Computed values

BiCd2Ag3O6 (C2/m) was studied in HSE06 (remark: doubtful: the average over energy may be far from the value at the Fermi level itself, and can even change the other way), where its electronic density of states near the Fermi level (within about 0.4 eV) equals 0.026 states/eV per atom.
Within SevenNet-l3i5 (machine-learned potential), the Pt_Ni defect in NiPd2Co (P-6m2) (sublattice concentration 1/9) is found to have a substitution energy of -0.50 eV.